{"compound": "breaking of the silicon–silicon bond in SiH3-SiH3 (a molecular model of silicon) by the OH⁻ ion in water", "system": "no added explicit waters, c(etchant) = 1 mol dm⁻³, via an associative pathway", "method": "ωB97M-V/SMD//B3LYP-D4", "remark": "this method missed its lab check; no saddle was found, so a constrained structure stands in for it; with so few waters the separated reactants lie too high, so the etchant seems too reactive", "TS2 electronic energy referenced to the free reactants (Si-Si bond-breaking step) [kJ mol⁻¹]": -43.3}
{"compound": "alpha-Ga2O3", "space_group": "#167", "system": "vanadium atom occupying a Ga lattice site, under the most favourable growth conditions for the dopant, Δμ_V = -2.21 eV and Δμ_Ga = -0.7 eV relative to the elemental phases", "method": "r2SCAN with HSE06 band edges", "remark": "not checked against measurements", "defect formation energy ΔHD,q (q = +2, EF = EV) [eV]": -4.99, "defect formation energy ΔHD,q (q = +1, EF = EV) [eV]": -2.74, "defect formation energy ΔHD,q (q = 0, EF = EV) [eV]": 0.26, "defect formation energy ΔHD,q (q = -1, EF = EV) [eV]": 4.94, "formation energy with the Fermi level at midgap [eV]": -0.42}
{"compound": "hydroxylated monoclinic HfO2(001), with 7.6 bridging OH per nm²", "system": "C atom (bonded to H and 2 C; one of 3 alike) of intact adsorbed pyridine, coverage 0.95 per nm²", "method": "PBEsol ΔSCF on r2SCAN+rVV10 geometries", "remark": "its lab check passed, but had no case like this", "C 1s binding energy (referenced to the vacuum level of the adsorbate-free surface, calibrated to one measured line) [eV]": 290.71}
{"compound": "wurtzite ZnO", "space_group": "#186", "system": "Ir atom occupying a Zn lattice site, charge q = +1, electron spin 1, symmetry ≈ Cs", "method": "PBEsol on HSE06 geometries", "sum of Ir atomic spin populations [electrons]": 1.24, "sum of O atomic spin populations [electrons]": 0.63, "sum of Zn atomic spin populations [electrons]": 0.13}
{"compound": "hydroxylated rutile SnO2(110) with 4.7 terminal and 4.7 bridging OH groups per nm²", "system": "reaction O-H* + Ti(NMe2)4 → O-Ti(NMe2)3* + HNMe2 (first ligand exchange), periodic surface cell, 1.29 nm²", "method": "r2SCAN+rVV10", "remark": "sensitive to the slab's thickness", "zero-point vibrational contribution to the energy of reaction, from isolated reactants to isolated products [eV]": 0.01}
{"compound": "Ti2AlN", "space_group": "P63/mmc", "system": "Be on Al's site", "method": "r2SCAN meta-GGA", "remark": "not checked against measurements", "dissolution energy of Be with elemental bulk Be and Al as reference states [eV]": 1.29}
{"compound": "amorphous 2:1:3 indium-gallium-zinc oxide", "system": "In atom (bonded to 5 O; 2.70 Å from the defect) at interstitial H (charge -1; as a hydroxyl; nearest metals Zn at 2.1 Å, Zn at 2.3 Å, Zn at 2.4 Å, In at 2.5 Å and In at 2.7 Å)", "method": "r2SCAN meta-GGA", "remark": "such values missed their lab check, which had only other elements; a learned potential made the glass; the structure isn't a minimum in HSE06; metals trap two of the electrons, and in HSE06 such forms are almost never as stable as charge +1; includes a lasting rearrangement of the glass", "¹¹⁵In quadrupolar coupling constant C_Q [MHz]": 137, "EFG asymmetry parameter η": 0.73}
{"compound": "gaseous SnCl3(NEtMe)", "system": "name: trichloro(ethylmethylamido)tin", "method": "binary-encounter-Bethe (BEB) theory on G0W0 levels//ωB97X-D3(BJ)", "remark": "not checked against measurements", "energy of the electron-impact ionisation cross-section maximum [eV]": 70}
{"compound": "Ti on Hf's site near the interface of monoclinic HfO2(001) on amorphous SiO2", "system": "0.8 Å into the monoclinic HfO2 from interface 2, at a site bonded to 7 O, Fermi level at the VBM of monoclinic HfO2, against hcp Ti and hcp Hf", "method": "HISS", "remark": "one site in one model; a hybrid's energy for a metal is a doubtful reference; not checked against measurements", "formation energy for a defect charge of 0 [eV]": 1.33, "formation energy for a defect charge of -1 [eV]": 6.15, "formation energy for a defect charge of -2 [eV]": 13.32}
{"compound": "Cd-doped wurtzite ZnO with Cd on 25% of cation sites", "system": "(0001) film, -3% epitaxial strain, one Zn36Cd12O48 SQS supercell, single-domain state", "method": "r2SCAN+rVV10", "remark": "not checked against measurements", "elastic stiffness constant C11 [GPa]": 185, "elastic stiffness constant C12 [GPa]": 129, "elastic stiffness constant C13 [GPa]": 126, "elastic stiffness constant C33 [GPa]": 246, "elastic stiffness constant C44 [GPa]": 23}
{"compound": "first transition state of Ge-O bond breaking in the wet etching of GeO2 by aqueous OH⁻ (cluster model Ge(OGeH3)(OH)2-OGeH3)", "system": "3 further explicit waters, etchant at 1 mol/L, associative path; at this point: Ge-O forms and H transfer", "method": "ωB97M-V/SMD//B3LYP-D4", "Wiberg bond index of the Ge–O bond to the leaving group": 0.71, "IAO partial charge of the central Ge [e]": 1.70, "IAO charge on the leaving O [e]": -0.93, "Wiberg bond index (WBI) for the incipient Ge–O bond": 0.24}
{"compound": "Al3Ni2", "space_group": "#164", "system": "Si diffusion by exchange with a vacancy, substitutional on the Ni site, paired with V_Ni", "method": "PBEsol on r2SCAN geometries", "remark": "not checked against measurements", "binding energy of the solute–vacancy pair (positive values mean binding) [eV]": 0.22}
{"compound": "α-Al2O3", "system": "complex formed by a Mg atom occupying an Al lattice site and interstitial Cu, charge -1, spin 1/2, about C3 symmetry, nucleus: O with 3 Al at 1.79 to 1.85 Å and 1 Mg at 2.20 Å, 1.79 Å from the atom with the most spin, mean of 3 alike", "method": "r2SCAN on HSE06 geometries", "remark": "this charge is never the stable one; in a test radical the isotropic part was over 25% off the all-electron value", "isotropic hyperfine interaction with the oxygen-17 nucleus [MHz]": -29.4, "¹⁷O dipolar hyperfine coupling T (A∥ = a_iso + 2T) [MHz]": -2.40}
{"compound": "gaseous YH(OMe)2", "system": "name: hydridodimethoxoyttrium", "method": "binary-encounter-Bethe (BEB) theory on G0W0 levels//ωB97X-D3(BJ)", "remark": "not checked against measurements", "total cross section for ionization by electron impact at 10 eV [Å²]": 0.257, "total cross section for ionization by electron impact at 12 eV [Å²]": 1.31, "total cross section for ionization by electron impact at 15 eV [Å²]": 2.98, "total cross section for ionization by electron impact at 20 eV [Å²]": 6.29, "total cross section for ionization by electron impact at 30 eV [Å²]": 10.6, "total cross section for ionization by electron impact at 50 eV [Å²]": 14.4}
{"compound": "single Fe adatom at a close-packed step of fcc Co(100)", "method": "r2SCAN+rVV10", "remark": "this method missed its lab check on barriers", "upper-terrace diffusion barrier (hopping) [eV]": 0.571, "ledge diffusion barrier, hopping at the foot of the step [eV]": 0.334, "activation energy for hopping down over the step edge, starting at the upper edge [eV]": 0.895, "Ehrlich-Schwoebel (ES) barrier, hopping mechanism, as descent saddle minus terrace saddle [eV]": 0.366, "descent saddle-point energy for the exchange mechanism, relative to the upper-edge adsorption site [eV]": 0.651, "Ehrlich–Schwoebel barrier for exchange (step-descent saddle energy minus terrace saddle energy) [eV]": 0.122}
{"compound": "InAs (110) surface, no adsorbates", "system": "etch step *InBr + Br2(g) → *InBr-Br + Br (on 1 As), where Br is shared with In (Br2 splitting its Br-Br bond; once the site has reacted with 1 Br2), 1.57 nm^2 surface supercell", "method": "RPBE//r2SCAN+rVV10", "remark": "not checked against measurements; other bonds change too; the product isn't quite the equation's", "ΔE_rxn (separated reactants → product) [eV]": -1.42}